DFT results

When a surface Mo atom (bonded to 10 Mo, and to Cl of the adsorbate; 0.1 Å above the adsorbate-free surface's top heavy atom; one of 2 alike) beside intact adsorbed Si(nPr)Cl3 on pristine Mo(110) (at a coverage of 0.89/nm²) is calculated with r²SCAN on r²SCAN+rVV10 geometries (remark: at best metastable, as a reacted form is lower), the net Bader charge of the molybdenum atom in the ground state is 0.05 e and the q$_{Bader}$(Mo) with the core hole (hole charge included) is -0.38 e.